Calculations on Ga2Si2O7 [P21/c] with r²SCAN yield a lattice thermal conductivity in its best direction at 300 K by the Boltzmann equation in r2SCAN of 11.45 W/(m K).
With HSE06, we obtain for Be2SiC2 [P-4m2] a calculated least direct gap of 1.79 eV.
Calculations on InSb4Te7 [P-3m1] with r²SCAN+rVV10 yield a ratio of the second-greatest to the greatest of the three principal plasma energies of 1, a share of sunlight that a flat surface absorbs of 35 %, a transmittance of daylight through a film 10 nm thick of 9 %, a plasmonic quality −ε1/ε2 at 633 nm of 0.00, a reflectance at 633 nm of 65 % and a contrast of the reflectance between polarisations at 633 nm of 3 points.
With r²SCAN+rVV10, we obtain for Na2InAlTe4 [I-4] an energy of formation of -0.76 eV per atom.
With Boltzmann equation in PET-MAD, on a structure that the potential relaxed and DFT didn't, we obtain for Lu5Y5Pt8Cu2Sn2Sb8 [I-4] (temperature: 300) a share of the heat-carrying phonons' scattering that is by four-phonon collisions at 300 K by the Boltzmann equation in a learned potential of 3.0 %, a free path beyond which half of the heat is carried at 300 K by the Boltzmann equation in a learned potential of 91.6 nm, a lattice thermal conductivity along a at 300 K by the Boltzmann equation in a learned potential of 2.32 W/(m K), a lattice thermal conductivity along b at 300 K by the Boltzmann equation in a learned potential of 2.32 W/(m K) and a lattice thermal conductivity along c at 300 K by the Boltzmann equation in a learned potential of 2.65 W/(m K).
Calculations on FeRuSi4 [Cmce] with r²SCAN yield a volume of 13.1 Å³ per atom.
With PBEsol, we obtain for the (110) surface of PdIn [Pm-3m] a work function of 4.59 eV.
With vdW-DF3-opt2, we obtain for MgN2 [R-3m] a net moment of 0.00 μB per atom.